DFT results

Crystal; Space group; System; Functional; Work function Φ [eV]
(110)-oriented Rb2TcCl2I4 surface; C2/m; 12.2 Å thick film; r2SCAN; 5.4
(100)-oriented Hf2RuSi2 surface; P4/mbm; 15.6 Å thick film; r2SCAN+SOC; 4.2